DFT results

crystal  symmetry  system  functional  remark  result  observed
TaZrVN3  P3  using the TaNbVN3 cell parameters  MS2  -  computed band gap 0.00 eV  -
CsK2I3  P-3m1  using the RbK2I3 cell parameters  HSE06  -  computed band gap 4.94 eV  -
FeAl  Imma  (001) in-plane biaxial strain of +1%  r2SCAN  -  cell length a 3.165 Å; cell length b 4.052 Å; c-axis lattice parameter 8.048 Å; volumetric mass density 5.330 g/cm3; ⟨d_NN⟩ 2.487 Å; distance from iron to the closest atom in its first coordination shell 2.402 Å  unstrained FeAl (Pm-3m): density 5.56 g/cm³
Ba4AsSe2Cl  P2/m  -  GLLB-SC  doubtful  electron effective mass 0.44 m0  -
InGaAlVAs4  Pm  +2.4% strain applied along the [100] axis  r2SCAN+D3(BJ)  -  volume per atom 24.3 A^3/atom  -
Ca3CdO4  Cmmm  -  r2SCAN+D3(BJ)-ATM  -  formation energy from the elements -2.79 eV atom⁻¹  -
Mo2RhCo  Pmmm  +3.6% axial strain along [001] at fixed cross-section  HSE06  -  computed band gap 0.00 eV  -
YInN2  I-42d  -  PBEsol  -  computed minimum direct band gap 1.510 eV  -